Simulation summary

crystal & case & theory & remark & result \\
\hline
the reaction Ir(acac)3* → Ir(acac)2* + acac* on Ir(111) precovered with 5.0 O per nm² & 1.61 nm² cell, acac: acetylacetonate & harmonic transition-state theory on RPBE//rev-vdW-DF2 & any barrier to entering the layer is left out; DFT didn't follow the whole path; may be too fast, as any rise to the separated fragments isn't counted & log10 of the reaction probability per collision from the gas (300 °C, if the layer doesn't block it) -35.6 \\
reaction of the silicon oxynitride model cluster Si(NHSiH3)2(OH)-OSiH3 with HF and H3O⁺ in water to break the Si–O bond & 3 further explicit waters, etchant at 1 mol/L, its parts already together, associative path & ωB97M-V/SMD//B3LYP-D4 & this method missed its lab check & Gibbs energy barrier at 25 °C (largest rise from the reactants or any minimum reached first) 40.6 kJ/mol; log10 of the Eyring rate per bond in s⁻¹ (25 °C, 1 mol/L of preassociated etchant) 5.7 \\